cesium zinc bromide (CsZnBr<sub>3</sub>) (space group No. 12) / mTASK / calculated direct band gap 6.508 eV
VW<sub>3</sub>S<sub>4</sub>Se<sub>4</sub> (space group No. 156), neutral missing S atom (Va<sub>S</sub>) (site 1 of 4), 36-atom supercell, referenced to the pure elements / HSE06+D3(BJ) (remark: doubtful: it includes the strain energy of another functional's geometry) / formation enthalpy 4.24 eV
anti-ThCr2Si2-type BiGd<sub>2</sub>O<sub>2</sub>, (100)-oriented surface, d<sub>slab</sub> = 3.9 Å / DFT-HSE06 (remark: doubtful: it includes the strain energy of another functional's geometry) / surface energy 0.89 J m⁻²
Ir-Fe-Ni compound Ir<sub>3</sub>Fe<sub>2</sub>Ni<sub>2</sub> (space group No. 63) / DFT-PBEsol / volume per atom 12.2 Å^3/atom
high-temperature tetragonal niobyl phosphate, Ta substituting for Nb (Ta<sub>Nb</sub>), 1/4 substitution / DFT-r2SCAN / energy of substitution -0.54 eV
SrW2O6 (space group C2/m), neutral W vacancy, 27-atom cell / DFT-HSE06 / average displacement of first-nearest-neighbor atoms away from the defect site 0.143 Å / maximum displacement of a host atom from its unrelaxed position 0.421 Å
Ca-Ag-Al compound CaAgAl<sub>6</sub> (space group No. 123) / DFT-r2SCAN / electronic density of states near the Fermi level (within about 0.4 eV) 0.224 states/eV per atom
Cd7Se2Te5 (space group R3m), Au substituting for Cd (site 4 of 7), 1 in 21 / DFT-HSE06 (remark: doubtful) / net spin magnetisation per cell 0.000 Bohr magnetons / max. atomic spin moment m<sub>s</sub> 0.000 Bohr magnetons
cobalt germanide (Co<sub>7</sub>Ge<sub>3</sub>) (space group No. 12), (100)-oriented surface, d<sub>slab</sub> = 12.0 Å / DFT-PBEsol / magnetic moment per atom 0.60 Bohr magnetons per atom
V-Fe-Ni-Zn compound V<sub>2</sub>FeNi<sub>3</sub>Zn<sub>6</sub> (space group No. 107) / SevenNet-l3i5 (machine-learned potential) / polycrystalline shear wave velocity 2.303 km s⁻¹ / Debye temperature (elastic) 330.9 K
stannite-type CdCu<sub>2</sub>GeTe<sub>4</sub>, Hf substituting for Cu (Hf<sub>Cu</sub>), 1/8 substitution / DFT-r2SCAN / calculated widest band gap in the vicinity of the Fermi level 0.301 eV / calculated energy separation between the highest filled and lowest empty states 0.000 eV
strontium copper arsenide (SrCu<sub>4</sub>As<sub>2</sub>) (space group No. 136), neutral As self-interstitial (As<sub>i</sub>), calculated in a cell of 28 atoms / r2SCAN+SOC / electronic density of states near the Fermi level (within about 0.4 eV) 0.262 states/eV per atom
V-Mo-Cr compound V<sub>2</sub>MoCr (space group No. 225) / DFT-PBEsol / electronic density of states near the Fermi level (within about 0.4 eV) 0.964 states/eV per atom
Mg-Rh-In compound MgRh<sub>4</sub>In<sub>3</sub> (space group No. 139), Tl substituting for In (Tl<sub>In</sub>) (site 1 of 2), 16.7% Tl doping / DFT-PBEsol / electronic density of states near the Fermi level (within about 0.4 eV) 0.277 states/eV per atom
Ca-Rh-Pt-Sn compound Ca<sub>2</sub>RhPt<sub>3</sub>Sn<sub>4</sub> (space group No. 115), neutral missing Sn atom (v<sub>Sn</sub>) (site 1 of 3), 30-atom supercell, referenced to the pure elements / DFT-r2SCAN / formation enthalpy 1.58 eV
Ni-Cd compound NiCd<sub>3</sub> (space group No. 221), Au substituting for Cd (Au<sub>Cd</sub>), 16.7% Au doping / WC / electronic density of states near the Fermi level (within about 0.4 eV) 0.474 states/eV per atom
InAlAsSb (space group P3m1), (11-20) surface, 4.3 Å film / DFT-HSE06 / E<sub>vac</sub> − E<sub>CBM</sub> 3.48 eV
Mg3V2O8 (space group Cmce), W substituting for V, 1 in 4 / DFT-PBEsol / net spin magnetisation per cell 1 Bohr magnetons / max. atomic spin moment m<sub>s</sub> 0.335 Bohr magnetons
calcium ruthenium rhodium carbide (CaRuRhC<sub>2</sub>) (space group No. 119), (100)-oriented surface, d<sub>slab</sub> = 7.4 Å / DFT-PBEsol / work function Φ 4.84 eV
Pt<sub>2</sub>TaS<sub>2</sub>Se<sub>4</sub> (space group No. 8), neutral missing S atom (v<sub>S</sub>) (next to 2 Pt and 1 Ta), calculated in a cell of 27 atoms / DFT-r2SCAN / electronic density of states near the Fermi level (within about 0.4 eV) 0.349 states/eV per atom
PuCoC2 (space group Amm2), (010) surface, 4.5 Å film / rVV10 / work function Φ 3.97 eV
Al<sub>2</sub>MgGeN<sub>4</sub> (space group No. 6), neutral antisite Mg on the Ge sublattice (Mg<sub>Ge</sub>), calculated in a cell of 32 atoms / DD-PBE0 / calculated widest band gap in the vicinity of the Fermi level 2.925 eV / calculated energy separation between the highest filled and lowest empty states 0.747 eV / net spin magnetisation per cell 2 Bohr magnetons / max. atomic spin moment m<sub>s</sub> 0.840 Bohr magnetons
Sc-Au-In compound Sc<sub>3</sub>AuIn<sub>2</sub> (space group No. 123), Sn substituting for In (Sn<sub>In</sub>), 1/8 substitution / HSE03 / electronic density of states near the Fermi level (within about 0.4 eV) 0.658 states/eV per atom
U-Ir-Sn compound U<sub>2</sub>Ir<sub>2</sub>Sn (space group No. 127) / PBEsol+SOC (remark: doubtful) / magnetic moment per atom 0.20 Bohr magnetons per atom
FrScSe2 (space group P63/mmc), (11-20) surface, 6.0 Å film / N12-SX / IP 4.00 eV
Ti4PdPt3 (space group Fmm2) / mBEEF / electronic density of states near the Fermi level (within about 0.4 eV) 0.905 states/eV per atom
Mg3Zr4 (space group I4/mmm) / DFT-r2SCAN / a-axis lattice constant 3.087 Å / length of lattice vector c 33.80 Å / mass density 4.513 g cm⁻³ / average nearest-neighbour interatomic distance 3.087 Å / average distance from Zr to its 12 nearest neighbors 3.183 Å
AlAg<sub>2</sub>BO<sub>4</sub> (space group No. 82), (100)-oriented surface, d<sub>slab</sub> = 12.0 Å / DFT-r2SCAN / E<sub>vac</sub> − E<sub>CBM</sub> 4.32 eV
Zr<sub>3</sub>SSe<sub>4</sub>Te (space group No. 156), As substituting for S (As<sub>S</sub>), 1/4 substitution / r2SCAN+D3(BJ) / energy of substitution 2.23 eV
Zr<sub>2</sub>N<sub>2</sub>Te (space group No. 194), (11-20)-oriented surface, d<sub>slab</sub> = 5.5 Å / HISS / calculated direct band gap 1.690 eV
Cu<sub>2</sub>GeSeTe<sub>2</sub> (space group No. 36), neutral missing Se atom (v<sub>Se</sub>), calculated in a cell of 36 atoms / DFT-PBEsol (remark: doubtful: it relaxed to a cell whose proportions differ from the given one's by over 8%) / electronic density of states near the Fermi level (within about 0.4 eV) 0.338 states/eV per atom
Sn2GeSiO8 (space group Imm2), (100) surface, 9.7 Å film / WC / IP 7.09 eV